Computed values

| formula | symmetry | functional | result |
|---|---|---|---|
| Ba₄PoO₆ | No. 167 | r²SCAN | nearest neighbours (Po–O) 2.29 Å; nearest neighbours (Ba–O) 2.67 Å |
| AgFe₂Sc₈ | No. 44 | r²SCAN | nearest neighbours (Sc–Fe) 2.60 Å; nearest neighbours (Sc–Ag) 2.71 Å |
| NpMnRa₂O₆ | No. 225 | r²SCAN+U | nearest neighbours (Np–O) 2.08 Å; nearest neighbours (Mn–O) 2.18 Å; nearest neighbours (Ra–O) 3.02 Å |
| Mg14FeVO16 | P4/mmm | r²SCAN+U | nearest neighbours (Mg–O) 2.07 Å; nearest neighbours (Fe–O) 2.11 Å; nearest neighbours (V–O) 2.11 Å |
| CeRbCl₅ | No. 15 | r²SCAN+rVV10 | nearest neighbours (Ce–Cl) 2.55 Å; nearest neighbours (Rb–Cl) 3.27 Å |
| Ga₁₂NiSc₄ | No. 229 | r²SCAN | nearest neighbours (Ni–Ga) 2.36 Å; nearest neighbours (Ga–Ga) 2.71 Å; nearest neighbours (Sc–Ga) 2.92 Å |
| AuHgNa₂Br₆ | No. 1 | r²SCAN+rVV10 | nearest neighbours (Hg–Br) 2.51 Å; nearest neighbours (Au–Br) 2.57 Å; nearest neighbours (Na–Br) 2.87 Å |
| Ga₂AgSc₃ | No. 123 | r²SCAN | nearest neighbours (Sc–Ga) 2.88 Å; nearest neighbours (Sc–Ag) 2.95 Å |
| C₂₁H₁₃CdNO₄ | No. 2 | r²SCAN+rVV10 | nearest neighbours (H–C) 1.08 Å; nearest neighbours (C–O) 1.26 Å; nearest neighbours (N–C) 1.32 Å; nearest neighbours (C–C) 1.37 Å; nearest neighbours (N–Cd) 2.28 Å |
| Pu₂US₅ | No. 62 | r²SCAN | nearest neighbours (U–S) 2.66 Å; nearest neighbours (Pu–S) 2.88 Å |
| La₂B₃Cl | No. 187 | r²SCAN | nearest neighbours (B–B) 1.65 Å; nearest neighbours (La–B) 2.70 Å; nearest neighbours (La–Cl) 3.13 Å |
| Ni₃BrCl₇ | No. 8 | r²SCAN+U+rVV10 | nearest neighbours (Ni–Cl) 2.26 Å; nearest neighbours (Ni–Br) 2.52 Å |